DFT results

HSE06 predicts that a •Ge≡Si3 dangling-bond center close to the SiO<sub>2</sub>/relaxed Si<sub>0.75</sub>Ge<sub>0.25</sub>(001) interface (at a depth of 0.6 Å in the Si<sub>0.75</sub>Ge<sub>0.25</sub> from interface 2) (remark: one site in one model; this method failed its lab check on Si and SiC) has a vertical charge transition level above the Si<sub>0.75</sub>Ge<sub>0.25</sub> VBM (charge 0 → -1) of 1.11 eV, a structural relaxation energy after vertical charging, q = 0 to q = -1 of 0.40 eV, a vertical charge transition level above the Si<sub>0.75</sub>Ge<sub>0.25</sub> VBM (charge -1 → 0) of 0.19 eV, a structural relaxation energy after vertical charging, q = -1 to q = 0 of 0.52 eV and a mass-weighted structural difference between the equilibrium geometries in charge states 0 and -1 of 4.2 amu^½ Å.
HSE06 predicts that interstitial H near the interface of pseudomorphic Si on Si0.75Ge0.25(001) (interface 1, 1.3 Å deep in Si, 2 bonded Si neighbours when charged +1, 1 when charged -1) (remark: one site in one model; a metastable level; this method missed its lab check; includes rebonding) has a vertical charge transition level above the Si<sub>0.75</sub>Ge<sub>0.25</sub> VBM (charge -1 → 0) of 0.11 eV, a structural relaxation energy after vertical charging, q = -1 to q = 0 of 0.35 eV and a mass-weighted structural difference between the equilibrium geometries in charge states 0 and -1 of 5.3 amu^½ Å.